CCSD(T) (Psi4, jul-cc-pV(D+d)Z) predicts that the insertion reaction of AlCl with the H$_{3}$Sn–NH$_{2}$ σ bond has a BE of the complex of 62.50 kJ mol⁻¹, an insertion barrier relative to separated reactants of -10.74 kJ mol⁻¹ and an energy of reaction of -179.44 kJ mol⁻¹. PET-MAD (a learned potential) predicts that the Si hop via Si0–Si2+–O at the (001) Si/SiO$_{2}$ interface (model B, strain ε = +1.4%, entry 46, d_Si–Si = 2.34 Å, θ_Si–O–Si = 150°) has an energy difference for the hop (final minus initial) of -0.858 eV and a migration barrier of 0.0190 eV.